HSE gives a boron-for-silicon substitution adjacent to a germanium-for-silicon substitution (B_Si–Ge_Si) in low quartz (SiO2) (charge 0, spin 1/2, about C1 symmetry, nucleus: O with 1 Ge at 1.77 Å, with the most spin) a net p spin on the atom (in its PAW sphere) of 0.741 electrons.